Simulation summary

compound & space group & system & theory & result \\
\hline
orthorhombic La2Cd4Zn2GaSn & C222 & lattice fixed to that of La2Au4Zn2GaSn & PBEsol & lowest zone-center optical phonon frequency (negative if imaginary) -30.11 cm^-1 \\
SrPdSb & P-6m2 & +3% uniaxial strain along [1-100], other dimensions held & rev-vdW-DF2 & lowest zone-center optical phonon frequency (negative if imaginary) 79.41 cm^-1 \\
tetragonal Mn2AlGe & I4mm & under uniaxial strain of +2% in the [110] direction & SevenNet-l3i5 (machine-learned potential) & lowest zone-center optical phonon frequency (negative if imaginary) 70.95 cm^-1 \\
Pb2HfTiO6 & Imm2 & - & PBEsol & lowest zone-center optical phonon frequency (negative if imaginary) 25.44 cm^-1; direction-averaged optical dielectric constant 6.710; polarization-averaged long-wavelength refractive index 2.590 \\
tetragonal LaAg2Al2 & I4/mmm & -1.5% isotropic strain within the (110) plane & HSE06 & lowest zone-center optical phonon frequency (negative if imaginary) 53.93 cm^-1 \\
tetragonal AgCu2I4 & P-42m & +2.4% isotropic strain within the (001) plane & PET-MAD-S 1.6 (machine-learned potential) & lowest zone-center optical phonon frequency (negative if imaginary) 41.58 cm^-1 \\
fergusonite yttrium tantalate & C2/c & at 4.5 GPa & PBEsol & lowest zone-center optical phonon frequency (negative if imaginary) 119.9 cm^-1 \\
rhombohedral LiGeP & R3m & - & PET-OMAD-S (machine-learned potential) & lowest zone-center optical phonon frequency (negative if imaginary) 200.6 cm^-1 \\
tetragonal TiAuIn2 & P4/mmm & uniaxial ε_[001] = -3.6%, ε⊥ = 0 & PET-OMat-S (machine-learned potential) & lowest zone-center optical phonon frequency (negative if imaginary) 60.35 cm^-1 \\
trigonal PbSi6C & P3m1 & - & PET-OMat-S (machine-learned potential) & lowest zone-center optical phonon frequency (negative if imaginary) 36.49 cm^-1 \\
BaLaCuO4 & I4mm & +3% biaxial strain in the (001) plane, other dimensions held & MACE-MPA-0 (machine-learned potential) & lowest zone-center optical phonon frequency (negative if imaginary) 60.02 cm^-1 \\
orthorhombic LaScSe3 & Pnma & - & PET-OMat-S+D3(BJ) (machine-learned potential) & lowest zone-center optical phonon frequency (negative if imaginary) 40.65 cm^-1 \\